We ran DFT (PBEsol) on the Ta$_{2}$NbSi$_{2}$(100) surface [P4/mbm, #127] (film thickness 10.0 Å) and found that its surface energy per unit area is 2.71 J/m2.
When the point defect $\mathrm{Bi_{S}}$ in V$_{2}$CS$_{2}$ [R$\bar{3}$m, #166] (1 in every 14 substituted) is calculated with vdW-DF3-opt1, the DOS near E$_{F}$ (about ±0.4 eV) is 0.414 states/eV per atom.
When the point defect $\mathrm{Se_{S}}$ (next to 3 Hg and 1 Zn) in HgZn$_{3}$S$_{3}$Te [P3m1, #156] (1 in every 12 substituted) is calculated with HSE06 hybrid DFT, the substitution energy E$_{sub}$ is 0.09 eV.
When KAlC$_{2}$O$_{6}$ [R$\bar{3}$, #148] is calculated with HSE06 hybrid DFT, the calculated widest band gap in the vicinity of the Fermi level is 6.771 eV and the calculated energy separation between the highest filled and lowest empty states is 6.771 eV.
When the MoRu$_{4}$Al$_{3}$(100) surface [I4/mmm, #139] (film thickness 4.2 Å) is calculated with DFT (PBEsol), the DOS near E$_{F}$ (about ±0.2 eV) is 1.301 states/eV per atom.
When Sr$_{2}$Pt$_{4}$NiSi$_{3}$ [P$\bar{4}$m2, #115] is calculated with HSE06 hybrid DFT, the DOS near E$_{F}$ (about ±0.4 eV) is 0.482 states/eV per atom.
We ran DFT (PBEsol) on the point defect $\mathrm{Ca_{Sr}}$ in Sr$_{6}$TaO$_{8}$ [Fm$\bar{3}$m, #225] (1 in every 12 substituted) and found that its substitution energy E$_{sub}$ is -0.18 eV.
When a neutral Cu-on-Ni antisite (5-fold site) in Ca2Ni3CuGa4 [P-4m2] (30-atom cell, from the pure elements) is calculated with PET-OMat-S (machine-learned potential), the ΔE$_{f}$ is 0.35 eV.
When the (101) surface of LaRhAsF [P4/nmm] (10.9 Å film) is calculated with HISS (remark: doubtful: the average over energy may be far from the value at the Fermi level itself, and can even change the other way), the DOS near E$_{F}$ (about ±0.2 eV) is 0.188 states/eV per atom.
When La2PSe [C2/c] is calculated with r2SCAN meta-GGA, the formation energy from the elements is -2.12 eV per atom.
We ran DFT (PBEsol) on the point defect $\mathrm{Cl_{Se}}$ (site 2 of 10) in a sheet of Hf$_{3}$ZrTiSe$_{10}$ (1 in every 20 substituted) (remark: doubtful: it relaxed to a cell whose proportions differ from the given one's by over 8%) and found that its work function is 5.10 eV.
We ran DFT (PBEsol) on the point defect $\mathrm{Rb_{Ba}}$ in BaSi$_{2}$ [P6/mmm, #191] (1 in every 12 substituted) and found that its cell length a is 4.081 angstrom, its cell length c is 5.037 angstrom, its mean distance between the dopant and its 12 nearest neighbours is 3.487 angstrom and its change in cell volume per atom is 0.414 %.
When MgAcReO$_{6}$ [P312, #149] is calculated with DFT (PBEsol) (remark: without LO-TO splitting), the top zone-centre optical mode is 815 cm⁻¹.
We ran HISS on a slab model of the (100) surface of Mg$_{3}$Hf$_{2}$TiN$_{6}$ (slab thickness of about 13 Å, indexed in the ordered cell, Mg atoms nearest the surface replaced with Ca) and found that its calculated electronic band gap is 2.34 eV.
When the point defect $\mathrm{Ca_{Ta}}$ (site 1 of 2) in 4Hb-TaS$_{2}$ [P6$_{3}$/mmc, #194] (1 in every 12 substituted) is calculated with rVV10, the substitution energy E$_{sub}$ is -0.13 eV.
When P substituting for N in Ca3ZnN [Pm-3m] (1 in 8) is calculated with r2SCAN meta-GGA, the DOS near E$_{F}$ (about ±0.4 eV) is 0.583 states/eV per atom.